crystal  system  theory  volume [Å³/atom]
zincblende magnesium selenide  +2.4% (001) biaxial strain  r²SCAN  26.5